Simulation summary

At the PBEsol level, Al_6/β-Si3N4(10-10), NH2 density 4.5 nm⁻², NH density 4.5 nm⁻² (lowest form found, unreacted with the surface) (remark: the same calculation in r2SCAN+rVV10 missed its lab check; may include a change of the surface itself; a cluster changed between flat and heaped in this method; the flat form isn't level) shows an Eb/n relative to isolated adatoms (positive = attractive) of 1.33 eV and an energy to remove one atom from the cluster as an isolated adatom of 2.02 eV. According to rev-vdW-DF2, a 5-atom Mg cluster on single-layer hexagonal BN (lowest form found, unreacted with the surface) (remark: the same calculation in r2SCAN+rVV10 missed its lab check; a larger cell may hold a lower, longer shape) has an Eb/n relative to isolated adatoms (positive = attractive) of 0.23 eV, an energy to remove one atom from the cluster as an isolated adatom of 0.25 eV, an E/atom above the bulk metal of 1.00 eV, an average energy per atom needed to remove all atoms of the cluster from the surface to vacuum as free atoms of 0.37 eV and a splitting energy into 3-atom + 2-atom adsorbed clusters of 0.74 eV. At the r²SCAN+rVV10 level, a 3-atom Pd cluster on Si(100)-(2×1), with one H on each dimer atom (lowest form found, including any reaction with the surface) (remark: this method missed its lab check; an atom lies within the surface; it reacts with the surface, and a lower structure may well be missing) shows an Eb/n relative to isolated adatoms (positive = attractive) of 0.02 eV and an average energy per atom needed to remove all atoms of the cluster from the surface to vacuum as free atoms of 4.09 eV. According to r²SCAN+rVV10, a 2-atom Zn cluster on TiN(111), with a full layer of F in the places of the next N (lowest form found, unreacted with the surface) (remark: this method missed its lab check; an idealized termination) has an Eb/n relative to isolated adatoms (positive = attractive) of 0.05 eV, an energy to remove one atom from the cluster as an isolated adatom of 0.10 eV, an E/atom above the bulk metal of 1.52 eV and an average energy per atom needed to remove all atoms of the cluster from the surface to vacuum as free atoms of 0.17 eV. According to rev-vdW-DF2, an adsorbed palladium cluster of 6 atoms on single-layer MoTe2 (lowest form found, unreacted with the surface) (remark: the same calculation in r2SCAN+rVV10 missed its lab check) has an Eb/n relative to isolated adatoms (positive = attractive) of 0.25 eV, an energy to remove one atom from the cluster as an isolated adatom of 0.41 eV, an E/atom above the bulk metal of 1.25 eV and an average energy per atom needed to remove all atoms of the cluster from the surface to vacuum as free atoms of 2.77 eV.